bare W(110), reaction MoOF4 → MoF4* + O* at a full inhibitor layer of acetic acid (bound by AcOH → C2H3O2* + ½ H2; 7.4 per nm²), less one molecule per cell,, 1.48 nm² cell; optB88-vdW//r2SCAN+rVV10 (remark: not checked against measurements; the inhibitors move aside, over an unknown barrier); apparent activation energy relative to the separated reactants: -1.22 eV; activation energy from the adsorbed state: 0.02 eV; shift of the transition-state energy by the inhibitor, inhibited less uninhibited surface, each at its best site: 2.41 eV; reaction energy to the adsorbed products, relative to the separated reactants: -1.59 eV
amorphous Si3N4 film surface with NH2 and NH site densities of 4.3 and 4.3 nm⁻², respectively, reaction N-H* + Ru(EtCp)(dmpd) → N-Ru(EtCp)* + Hdmpd (Ru(EtCp)(dmpd) = (2,4-dimethylpentadienyl)(ethylcyclopentadienyl)ruthenium) at a full inhibitor layer of acetic acid (bound by AcOH + NH2* → C2H3O2* + NH3; 4.3 per nm²), less one molecule per cell,, 1.16 nm² supercell; ωB97M-V//r2SCAN+rVV10 (remark: not checked against measurements; from a constrained structure, not a true saddle; its edge-sharing tetrahedra may be unusually reactive; one patch of a glass that a learned potential made; the slab has a lower form); apparent activation energy relative to the separated reactants: 1.98 eV; activation energy from the adsorbed state: 3.14 eV; shift of the transition-state energy by the inhibitor, inhibited less uninhibited surface, each at its best site: 1.49 eV
amorphous SiO2 surface with an OH density of 4.1 nm⁻², reaction [C4H12NSi]* + Ru(dmbd)(CO)3 → [C4H12NSi]Ru(dmbd)(CO)2* + CO (Ru(dmbd)(CO)3 = tricarbonyl(2,3-dimethylbutadiene)ruthenium) at a full inhibitor layer of bis(dimethylamino)dimethylsilane (bound by SiMe2(NMe2)2 + H* → SiC4H12N* + C2H7N; 2.1 per nm²), less one molecule per cell,, 1.45 nm² supercell; HSE06-D3(BJ)//r2SCAN+rVV10 (remark: not checked against measurements; a higher saddle may lie on the way; an unconfirmed saddle; one patch of a glass that a learned potential made; the reference layer relaxed to a lower form; the slab has a lower form); apparent activation energy relative to the separated reactants: 1.30 eV; activation energy from the adsorbed state: 2.01 eV
amorphous Al2O3 surface with an OH density of 7.2 nm⁻², reaction O-H* + SiHCl3 → O-SiHCl2* + HCl, 1.11 nm² supercell; HSE06-D3(BJ)//r2SCAN+rVV10 (remark: r2SCAN+rVV10 missed its lab check on barriers; one patch of a glass that a learned potential made; other bonds change too; the slab has a lower form); apparent activation energy relative to the separated reactants: -1.03 eV
bare (0001) face of ruthenium, reaction Ru(tmm)(CO)3 → Ru(tmm)(CO)2* + CO* (Ru(tmm)(CO)3 = tricarbonyl(trimethylenemethane)ruthenium) at a full inhibitor layer of butylphosphonic acid (bound by BuPO3H2 → PC4H10O3* + ½ H2; 5.7 per nm²), less one molecule per cell,, 1.57 nm² supercell; optB88-vdW//r2SCAN+rVV10 (remark: not checked against measurements; from a constrained structure, not a true saddle; the inhibitors move aside, over an unknown barrier; the reference layer relaxed to a lower form); apparent activation energy relative to the separated reactants: 3.24 eV; activation energy from the adsorbed state: 3.85 eV; shift of the transition-state energy by the inhibitor, inhibited less uninhibited surface, each at its best site: 6.39 eV
bare (110) face of molybdenum, reaction MoCl5 → MoCl4* + Cl* at a full inhibitor layer of butanal (bound by butanal → C4H7O* + ½ H2; 5.9 per nm²), 1.54 nm² supercell; r2SCAN+rVV10 (remark: not checked against measurements; the inhibitors move aside, over an unknown barrier; the top may be a constrained point on the way into the layer); apparent activation energy relative to the separated reactants: -0.64 eV
amorphous GeO2 network, reaction Ge-O + H2 → Ge-H + H-O of one molecule with one Ge-O bond, attack on Ge bonded to 4 O, cleaving one typical 1.76 Å bond to O that bridges 2 Ge at 126°; r2SCAN+rVV10 (remark: barely checked against measurements; a learned potential made the glass; probably about 0.2 eV too low, to judge by coupled cluster on molecules; reducing the cations instead may be far more favourable); relative TS energy ΔETS (w.r.t. the gas-phase reactant and guest-free glass): 2.01 eV; activation energy Ea from the lowest-energy pre-reaction state at the bond: 2.09 eV
clean (001) surface of germanium with 2×1 periodicity, reaction PH3(g) → PH2* + H* (dissociative adsorption; PH2 goes to the Ga atom and H to the Ge atom) at the two atoms of one dimer (bare Ge and bare Ga), 2.56 nm² surface cell; HSE06-D3(BJ)//r2SCAN+rVV10 (remark: r2SCAN+rVV10 missed its lab check on barriers); TS energy vs. separated reactants: 0.21 eV; activation energy of the reverse reaction: 1.34 eV
amorphous Si4O5N2, reaction Si-O + HF → Si-F + H-O of one molecule with one Si-O bond, at one 1.59 Å bond picked as typical, with the attacked Si bonded to 4 O, and the leaving O to 2 Si at an angle of 128° to the bond; PBE0-D3(BJ) on r2SCAN+rVV10 geometries (remark: barely checked against measurements; a learned potential made the glass; probably about 0.2 eV too low, to judge by coupled cluster on molecules; the attacked bond doesn't fully break; a higher saddle may lie on the way); relative TS energy ΔETS (w.r.t. the gas-phase reactant and guest-free glass): 1.28 eV; activation energy Ea from the lowest-energy pre-reaction state at the bond: 1.58 eV
amorphous InGaZnO4 with 6.9 OH per nm², reaction O-H* + HfCl4 → O-HfCl3* + HCl at a full inhibitor layer of (dimethylamino)trimethylsilane (bound by SiMe3(NMe2) + H* → SiC3H9* + C2H7N; 3.4 per nm²), 1.16 nm² cell; HSE06-D3(BJ)//r2SCAN+rVV10 (remark: not checked against measurements; from a constrained structure, not a true saddle; one patch of a glass that a learned potential made; the slab has a lower form; the true top may be higher); apparent activation energy relative to the separated reactants: 1.19 eV; activation energy from the adsorbed state: 1.67 eV; shift of the transition-state energy by the inhibitor, inhibited less uninhibited surface, each at its best site: 3.09 eV
pristine TiN(100), reaction [C2H5O]* + Hf(NMe2)4 → NMe2* + [C2H5O]Hf(NMe2)3 (Hf(NMe2)4 = tetrakis(dimethylamido)hafnium) at a full inhibitor layer of ethanol (bound by EtOH → C2H5O* + ½ H2; 6.7 per nm²), 1.78 nm² supercell; rev-vdW-DF2//r2SCAN+rVV10 (remark: not checked against measurements; from a constrained structure, not a true saddle); apparent activation energy relative to the separated reactants: 3.97 eV; activation energy from the adsorbed state: 4.46 eV
H-containing amorphous SiBCN (8 at.% H, simulated as Si28B24N54C8H10), reaction Si-N + HF → Si-F + H-N of one molecule with one Si-N bond, lowest located in a site search for this bond type; r2SCAN on r2SCAN+rVV10 geometries (remark: barely checked against measurements; the glass is a bond-switching model; this glass's gap and easiest reactions may be those of defects; probably about 0.2 eV too low, to judge by coupled cluster on molecules; the molecule may have easier ways to react; the attacked bond doesn't fully break); relative TS energy ΔETS (w.r.t. the gas-phase reactant and guest-free glass): -0.59 eV